Simulation summary

Hf–O bond cleavage in Hf(OH)3-OHf(OH)3 (a cluster model of HfO2) by OH⁻ in aqueous solution, reactants plus 2 explicit H2O, etchant conc. 1 M, hydrolysis route; LC-ωPBE-D3(BJ)/SMD//B3LYP-D4 (remark: this method missed its lab check; includes the metal's uptake of water; the metal may hold too few waters; forms with a further bridge, which can be much lower, were left out); Gibbs free energy of association of the separated reactants into the reactant complex at 25 °C: -114.7 kJ/mol; free energy change from the separate reactants to the Hf-O bond-breaking transition state at 25 °C: -57.4 kJ/mol; G(product complex) − G(separated reactants) at 25 °C: -68.9 kJ/mol